Calculated properties

According to PBEsol on r2SCAN+rVV10 geometries, a vacuum-separated HfO2 (010) slab containing 6 cation planes and constructed from the non-centrosymmetric orthorhombic structure (space group Pca2_1) (P ∥ c, 2 NH3(ads) per face, 26 Å² cell) (remark: not checked against measurements) has a surface energy σ (mean of both faces, relative to the crystal and free NH3 at 0 K) of 0.5 J/m², a ΔE vs. bulk m-phase (P21/c) and free NH3 at 0 K of 204.2 meV per cation, a bulk energy difference ΔE, parent phase minus monoclinic (P21/c) phase of 60.0 meV per cation and a ΔE per adsorbed NH3 with respect to the clean film (negative when adsorption is favored) of -1.141 eV.

According to LDA on r2SCAN+rVV10 geometries, a t-ZrO2 (112) slab in vacuum (P42/nmc, 8 cation layers) (indices referred to a 3.6 × 3.6 × 5.2 Å cell, 1 O adsorbed as peroxide per 37 Å² surface cell on each side) (remark: not checked against measurements) has a surface energy σ (mean of both faces, relative to the crystal and free O2 at 0 K) of 1.5 J/m², a ΔE vs. bulk m-phase (P21/c) and free O2 at 0 K of 477.9 meV per cation, a bulk energy difference ΔE, parent phase minus monoclinic (P21/c) phase of 54.7 meV per cation, a peroxide formation energy per added O, referenced to the clean slab and O2 (negative = exothermic) of -0.764 eV and a size of the vacuum-level shift from one face to the other of 0.00 eV.

According to one-shot HSE06 on r2SCAN+rVV10 orbitals and geometries, an m-Hf0.5Zr0.5O2 (-101) slab in vacuum (P21/c, 8 cation layers) (hafnium planes alternating with zirconium planes, each surface carrying 1 NH in place of 1 O per 35 Å² cell) (remark: not checked against measurements) has a surface energy σ (mean of both faces, relative to the crystal and free NH3 and H2O at 0 K) of 1.8 J/m², an E − E_ref (ref.: bulk monoclinic P21/c with isolated NH3 and H2O at 0 K) of 499.4 meV per cation and a formation energy per NH replacing one O of the pristine slab, using NH3 and producing H2O (negative if favorable) of 0.902 eV.